First-principles data

Task: estimate the PBE0-D3(BJ)//ωB97X-D3(BJ) result for the gas-phase dissociative electron attachment e⁻ + IrS2 → IrS⁻ + S (remark: not checked against measurements).
Answer: thermochemical threshold energy at 0 K 2.16 eV

Task: estimate the CCSD(T)//ωB97X-D3(BJ) result for the reaction SiF2Br(g) + e⁻ → SiF2⁺(g) + Br(g) + 2e⁻ (remark: not checked against measurements).
Answer: thermochemical threshold energy at 0 K 12.62 eV

Task: estimate the B2GP-PLYP-D3(BJ)//ωB97X-D3(BJ) result for the gas-phase ion-pair formation e⁻ + SiH2Me2 → SiH2Me⁺ + CH3⁻ + e⁻ (remark: not checked against measurements).
Answer: thermochemical threshold energy at 0 K 11.07 eV

Q: What does ωB97M-V//ωB97X-D3(BJ) give for NH2⁻ formation via the gas-phase ion-pair process Al(NH2) + e → NH2⁻ + Al⁺ + e (remark: not checked against measurements)?
A: The thermochemical threshold energy at 0 K is 9.42 eV.

Task: estimate the ωB97M-V//ωB97X-D3(BJ) result for the NbF5-loss channel in gas-phase electron ionization of (NbF5)2 yielding NbF5⁺ and 2 electrons (remark: not checked against measurements).
Answer: thermochemical threshold energy at 0 K 14.23 eV

Task: estimate the r2SCAN-D4//ωB97X-D3(BJ) result for the gas-phase dissociative electron attachment e⁻ + GeCl4(PMe3) → GeCl4⁻ + PMe3 (remark: not checked against measurements).
Answer: thermochemical threshold energy at 0 K -1.59 eV

Q: What does B2GP-PLYP-D3(BJ)//ωB97X-D3(BJ) give for the gas-phase dissociative ionization e⁻ + MoCp2H2 → MoCp2H⁺ + H + 2 e⁻ (remark: not checked against measurements)?
A: The thermochemical threshold energy at 0 K is 8.97 eV.

Q: What does B2GP-PLYP-D3(BJ)//ωB97X-D3(BJ) give for the gas-phase dissociative ionization e⁻ + SnF4(NCMe) → SnF3(NCMe)⁺ + F + 2 e⁻ (NCMe: acetonitrile) (remark: not checked against measurements)?
A: The thermochemical threshold energy at 0 K is 12.11 eV.